MEAM (force field) run on Pt2Mo-type VNi2 (Immm), (100) surface, 5.0 Å film finished: surface energy = 2.42 J/m2
LDA+U run on Bi2NbVO8 (I-4m2), (100) surface, 7.4 Å film (remark: doubtful: it includes the strain energy of another functional's geometry) finished: surface energy = 0.51 J/m2
bond-order (force field) run on zinc-blende CdSe, (1 1 0) surface, d_slab = 17.2 Å finished: surface energy = 0.75 J/m2
LDA run on orthorhombic Mo₂C, (0 0 1) surface, d_slab = 10.4 Å finished: surface energy = 3.83 J/m2
LAK run on BN (F-43m), (110) surface, 7.6 Å film (remark: doubtful: it includes the strain energy of another functional's geometry) finished: surface energy = 2.84 J/m2
revPBE+D3 run on rhombohedral CdZnSeTe (R3m, No. 160), (112̄0) surface, d_slab = 10.9 Å (remark: doubtful: it includes the strain energy of another functional's geometry) finished: surface energy = 0.49 J/m2
r2SCAN run on rhombohedral Cd₃In (R3̄m, No. 166), (101̄0) surface, d_slab = 5.8 Å (remark: doubtful: it includes the strain energy of another functional's geometry) finished: surface energy = 0.43 J/m2
PBEsol run on trigonal Ge₂SbAuTe₅ (P3m1, No. 156), (112̄0) surface, d_slab = 6.5 Å (remark: doubtful: it includes the strain energy of another functional's geometry) finished: surface energy = 0.45 J/m2
PBEsol run on trigonal CoCuSn₂ (P3̄m1, No. 164), (101̄0) surface, d_slab = 3.4 Å finished: surface energy = 1.21 J/m2
RPBE run on Ta2Se (P4/nmm), (100) surface, 6.7 Å film (remark: doubtful: it includes the strain energy of another functional's geometry) finished: surface energy = 1.82 J/m2
PBE run on L12 NbCo₃, (1 1 1) surface, d_slab = 12.4 Å (remark: doubtful: it includes the strain energy of another functional's geometry) finished: surface energy = 2.62 J/m2
EAM (force field) run on monoclinic NiAg₂Cu₃ (C2/m, No. 12), (1 0 0) surface, d_slab = 11.9 Å finished: surface energy = 1.24 J/m2
PBE run on tetragonal B₂AlN₃ (I4̄m2, No. 119), (1 0 0) surface, d_slab = 5.4 Å finished: surface energy = 0.54 J/m2
r2SCAN run on beta1-NiZn (P4/mmm), (110) surface, 5.7 Å film finished: surface energy = 1.84 J/m2
PBEsol run on monoclinic InGa₃P₂As₂ (Cm, No. 8), (0 1 0) surface, d_slab = 8.0 Å finished: surface energy = 0.70 J/m2
LDA run on monoclinic KSbS₂ (C2/c, No. 15), (0 0 1) surface, d_slab = 14.8 Å (remark: doubtful: it includes the strain energy of another functional's geometry) finished: surface energy = 0.24 J/m2